Computed values

Within r²SCAN, NiPdP [P-62m] is found to have a nearest neighbours (Ni–P) of 2.27 Å and a nearest neighbours (Pd–P) of 2.42 Å. Within r2SCAN+rVV10, PtIrTe$_4$ [P2/m] is found to have a nearest neighbours (Ir–Te) of 2.64 Å and a nearest neighbours (Pt–Te) of 2.68 Å. Within r²SCAN, La2Cu2O5 [Pbam] is found to have a nearest neighbours (Cu–O) of 1.90 Å and a nearest neighbours (La–O) of 2.44 Å. Within r2SCAN+rVV10, PtTiSe$_4$ [P2/m] is found to have a nearest neighbours (Pt–Se) of 2.52 Å and a nearest neighbours (Ti–Se) of 2.55 Å. Ca$_2$CrSbO$_6$ [P2$_1$/c] was studied in r2SCAN+U, where its nearest neighbours (Sb–O) equals 1.98 Å, its nearest neighbours (Cr–O) equals 2.00 Å and its nearest neighbours (Ca–O) equals 2.32 Å. Zn$_4$P$_6$ON$_{12}$ [I$\bar{4}$3m] was studied in r²SCAN, where its nearest neighbours (P–N) equals 1.63 Å, its nearest neighbours (Zn–N) equals 2.03 Å and its nearest neighbours (Zn–O) equals 2.06 Å. Zr$_9$Mo$_4$Ni [P6$_3$/mmc] was studied in r²SCAN, where its nearest neighbours (Zr–Ni) equals 2.61 Å, its nearest neighbours (Mo–Mo) equals 2.69 Å and its nearest neighbours (Zr–Mo) equals 2.93 Å. Within r²SCAN, V$_8$GaC$_4$ [C2/m] is found to have a nearest neighbours (V–C) of 2.00 Å and a nearest neighbours (V–Ga) of 2.74 Å. Ca3N2 [Ia-3] was studied in r²SCAN, where its nearest neighbours (Ca–N) equals 2.44 Å. Within r2SCAN+rVV10, Ba$_2$RhIr [R3m] is found to have a nearest neighbours (Rh–Ir) of 2.53 Å, a nearest neighbours (Ba–Ir) of 3.28 Å and a nearest neighbours (Ba–Rh) of 3.28 Å. Within r²SCAN, YbMn4Al8 [I4/mmm] is found to have a nearest neighbours (Mn–Mn) of 2.54 Å, a nearest neighbours (Mn–Al) of 2.57 Å and a nearest neighbours (Yb–Al) of 3.04 Å. Within r²SCAN, Y3ScO6 [R-3] is found to have a nearest neighbours (Sc–O) of 2.10 Å and a nearest neighbours (Y–O) of 2.22 Å.